First-principles data

PET-OMat-S (machine-learned potential) gives the AgCrSrTe₃(010) surface (P2₁/m, no. 11) (d_slab = 6.3 Å) a surface energy of 0.48 J/m2.